Calculated properties

Crystal & Space group & Theory & Computed fundamental gap including spin–orbit effects [eV] \\
\hline
rhombohedral Mn$_2$Cu$_4$InSn & No. 166 & r²SCAN & 0.00 \\
orthorhombic Y$_3$Pt$_3$Al & No. 63 & r²SCAN & 0.00 \\
trigonal Au$_4$In$_3$Sn$_2$Sb & No. 156 & HSE06 & 0.00 \\
La3Pd2Sn4 & C2/m & r²SCAN & 0.00 \\